DFT results

At the r2SCAN level, In<sub>3</sub>Au<sub>3</sub>AlAs<sub>7</sub> (R3m, no. 160) shows a density of states within about 0.4 eV of the Fermi level of 0.439 states/eV per atom.